Calculated properties

Hg₃SnSe₄ (No. 139) by PBEsol -> cell volume per atom 23.5 Å³/atom
K₂RbCsCl₄ (No. 10) by PBEsol -> minimum optical phonon frequency ω_min at the Γ point (imaginary modes negative) 42.12 1/cm, relative permittivity εr (electronic contribution, averaged over directions) 2.433, E_onset (α = 10 μm⁻¹) 5.892 eV, reflectance R at λ = 589 nm 6.315 %, index of refraction at 589 nm 1.671, optical constant k at λ = 589 nm 0.000
Li₂GeO₃ (No. 9) by PBEsol -> conduction-band effective mass 0.50 mₑ
KYbBr3 (Pm-3m) by PBEsol -> bulk modulus B0 25 GPa
Al2PAs (P1) by PBEsol -> orientationally averaged effective hole mass (harmonic average) 0.285 mₑ, energy relative to the ordered I4̄2d structure 2.583 meV/atom
BaSiO₃ (No. 19), -1.2% (001) biaxial strain by SCAN0 -> E_onset (α = 10 μm⁻¹) 8.516 eV, reflectance R at λ = 589 nm 5.775 %, index of refraction at 589 nm 1.633, optical constant k at λ = 589 nm 0.000, index of refraction at 193 nm 1.777, optical constant k at λ = 193 nm 0.000 [measured: unstrained BaSiO3 (P212121): refractive index = 1.67]
Cu2B2SSe3 (C2), C2 order with 42% unlike pairs by HSE06 -> theoretical bandgap energy 2.42 eV
AlPd₂Ti (No. 194) by PET-OMAD-S (machine-learned potential) -> minimum optical phonon frequency ω_min at the Γ point (imaginary modes negative) 66.82 1/cm